1. Ge2Bi2S2Te3 (#160), biaxially strained by -1.6% in the (0001) plane: rev-vdW-DF2 CBM effective mass 0.23 m_e
2. C5H12N2S (P21/c), at 2 GPa: MS0 (remark: doubtful: the result may have an error that comes from the set-up or the analysis) CBM effective mass 4.75 m_e
3. Ba4PBiS (I4mm): DFT-PBEsol CBM effective mass 0.26 m_e
4. Be8CoIrAl2 (#115), +1% strain along [100], no Poisson relaxation: DFT-r2SCAN (remark: doubtful) CBM effective mass 0.37 m_e